DFT results

| crystal | symmetry | case | functional | remark | result |
|---|---|---|---|---|---|
| tetraboron carbide (B4C) | Cm, monoclinic | phosphorus substituting for carbon, at the 2a Wyckoff position with 6 B nearest neighbours, average distance 1.74 Å | r²SCAN with HSE06 band edges | such peaks were too low in GaN; this method missed its lab check on levels | emission maximum assuming radiative hole capture by a center of charge -1 2.14 eV |
| HfZrO4 | P-1 | Pb on Hf's site, an ordered alloy | r²SCAN with HSE06 band edges | such peaks were too low in GaN | emission maximum assuming radiative hole capture by a center of charge -2 2.09 eV |
| carbon (C) | Fd-3m, cubic | substitutional gadolinium dopant | r²SCAN with HSE06 band edges | not converged with the cell's size; such peaks were too low in GaN; this method missed its lab check on levels | free-to-bound emission peak (radiative electron capture, initial q = 0) 2.47 eV |
| ordered In0.125Al0.875N | Cm, monoclinic | arsenic substituting for aluminum, chemically ordered alloy, 2a site, 4 N neighbors, mean bond length 1.91 Å | r²SCAN with HSE06 band edges | such peaks were too low in GaN | emission maximum assuming radiative hole capture by a center of charge 0 1.54 eV |
| diamond cubic Si | Fd-3m | Br on Si's site | r²SCAN with HSE06 band edges | a charge may not be stable; such peaks were too low in GaN | free-to-bound emission peak (radiative electron capture, initial q = +2) 0.85 eV |
| zinc blende Ge0.5Si0.5 | F-43m, cubic | manganese interstitial | r²SCAN with HSE06 band edges | a lower state may be missing; such peaks were too low in GaN | emission maximum assuming radiative hole capture by a center of charge 0 0.59 eV |
| zinc blende ZnTe | - | silicon interstitial | r²SCAN+rVV10 with HSE06 band edges | a lower state may be missing; such peaks were too low in GaN | emission maximum assuming radiative hole capture by a center of charge +1 0.86 eV |
| ordered Sc0.125Al0.875N | Cm, monoclinic | nickel interstitial, chemically ordered alloy | r²SCAN with HSE06 band edges | a lower state may be missing; such peaks were too low in GaN | emission maximum assuming radiative hole capture by a center of charge 0 2.25 eV |
| zinc blende boron monophosphide | F-43m, cubic | tantalum interstitial | r²SCAN with HSE06 band edges | a lower state may be missing; such peaks were too low in GaN | emission maximum assuming radiative hole capture by a center of charge 0 1.14 eV |
| macedonite (lead(II) titanate) | - | magnesium interstitial | r²SCAN with HSE06 band edges | a lower state may be missing; such peaks were too low in GaN | emission maximum assuming radiative hole capture by a center of charge +1 1.82 eV |
| zinc-blende GaAs | F-43m | interstitial Al | r²SCAN with HSE06 band edges | a lower state may be missing; an unsure finite-size correction; such peaks were too low in GaN | free-to-bound emission peak (radiative electron capture, initial q = +3) 0.89 eV |
| 4H-SiC | P63mc | Fe on Si's site, on the 2b site with 4 C neighbours at a mean 1.89 Å | r²SCAN with HSE06 band edges | such peaks were too low in GaN; this method missed its lab check on levels | free-to-bound emission peak (radiative electron capture, initial q = +1) 2.00 eV |
| bixbyite dysprosium sesquioxide | - | tungsten interstitial | r²SCAN with HSE06 band edges | a lower state may be missing; an unsure finite-size correction; a charge may not be stable; such peaks were too low in GaN | emission maximum assuming radiative hole capture by a center of charge +2 2.28 eV |
| monoclinic gallium sesquioxide | - | nickel substituting for gallium, 4i lattice site, nearest-neighbour shell of 6 O atoms, mean separation 2.00 Å | r²SCAN with HSE06 band edges | such peaks were too low in GaN; this method missed its lab check on levels | emission maximum assuming radiative hole capture by a center of charge -1 1.41 eV |
| alpha-quartz germanium(IV) oxide | - | ruthenium substituting for germanium | r²SCAN with HSE06 band edges | such peaks were too low in GaN | emission maximum assuming radiative hole capture by a center of charge 0 2.06 eV |
| monoclinic As2Se3 | P21/c | Na on As's site, on the 4e site with 3 Se neighbours at a mean 2.42 Å | r²SCAN+rVV10 with HSE06 band edges | such peaks were too low in GaN | emission maximum assuming radiative hole capture by a center of charge -2 0.83 eV |
| beta-moly disilicide | - | sodium interstitial | r²SCAN with HSE06 band edges | an unsure finite-size correction; the carriers may be the host's own; a lower state may be missing; such peaks were too low in GaN; this method missed its lab check on levels | free-to-bound emission peak (radiative electron capture, initial q = +1) 0.21 eV |
| red copper oxide (Cu2O) | Pn-3m, cubic | nickel substituting for copper | r²SCAN with HSE06 band edges | such peaks were too low in GaN; this method missed its lab check on levels | emission maximum assuming radiative hole capture by a center of charge -1 1.61 eV |
| zinc blende cadmium monosulfide | - | nitrogen substituting for sulfur | r²SCAN with HSE06 band edges | such peaks were too low in GaN; this method missed its lab check on levels | free-to-bound emission peak (radiative electron capture, initial q = 0) 1.03 eV |
| ordered In0.75Al0.25As | P-43m, cubic | copper substituting for indium, chemically ordered alloy | r²SCAN+rVV10 with HSE06 band edges | such peaks were too low in GaN; this method missed its lab check on levels | emission maximum assuming radiative hole capture by a center of charge -2 0.63 eV |
| rutile SnO2 | P42/mnm | interstitial Ti | r²SCAN with HSE06 band edges | a lower state may be missing; an unsure finite-size correction; such peaks were too low in GaN | emission maximum assuming radiative hole capture by a center of charge +3 1.20 eV |
| sinoite (disilicon dinitride oxide) | - | chlorine interstitial | r²SCAN with HSE06 band edges | a lower state may be missing; such peaks were too low in GaN | free-to-bound emission peak (radiative electron capture, initial q = 0) 3.20 eV |
| beta-Si3N4 | P63/m | Sr on Si's site | r²SCAN with HSE06 band edges + a polaron self-interaction correction | such peaks were too low in GaN | free-to-bound emission peak (radiative electron capture, initial q = -1) 2.30 eV |
| alpha-quartz silicon(IV) oxide | P3_221, trigonal | hafnium substituting for silicon | r²SCAN with HSE06 band edges + a polaron self-interaction correction | such peaks were too low in GaN | free-to-bound emission peak (radiative electron capture, initial q = +1) 3.32 eV |
| hafnium(IV) oxide (HfO2) | Pca2_1, orthorhombic | titanium interstitial | r²SCAN with HSE06 band edges | a lower state may be missing; such peaks were too low in GaN | emission maximum assuming radiative hole capture by a center of charge +2 2.00 eV |
| CuAu-I Ga0.5Al0.5As | - | boron interstitial, chemically ordered alloy | r²SCAN with HSE06 band edges | a lower state may be missing; such peaks were too low in GaN | emission maximum assuming radiative hole capture by a center of charge -1 1.01 eV |
| tungstenite (tungsten(IV) sulfide) | P6_3/mmc, hexagonal | hafnium substituting for tungsten | r²SCAN+rVV10 with HSE06 band edges | such peaks were too low in GaN | emission maximum assuming radiative hole capture by a center of charge -2 0.81 eV |
| tetragonal BaTiO3 | P4mm | W on Ba's site | r²SCAN with HSE06 band edges | the perfect host is probably unstable at 0 K; a charge may not be stable; such peaks were too low in GaN | emission maximum assuming radiative hole capture by a center of charge +3 1.50 eV |
| polar orthorhombic zirconium(IV) oxide | - | silicon interstitial | r²SCAN with HSE06 band edges | a lower state may be missing; such peaks were too low in GaN | emission maximum assuming radiative hole capture by a center of charge +2 2.10 eV |
| zinc-blende AlAs | F-43m | I on As's site | r²SCAN with HSE06 band edges | a charge may not be stable; such peaks were too low in GaN | emission maximum assuming radiative hole capture by a center of charge +1 1.07 eV |
| IGZO (ZnInGaO4) | R3m, rhombohedral | niobium substituting for indium | r²SCAN with HSE06 band edges + a polaron self-interaction correction | such peaks were too low in GaN | emission maximum assuming radiative hole capture by a center of charge +1 1.75 eV |
| rutile titanium(IV) oxide | - | platinum interstitial | r²SCAN with HSE06 band edges | a lower state may be missing; such peaks were too low in GaN | emission maximum assuming radiative hole capture by a center of charge +2 0.96 eV |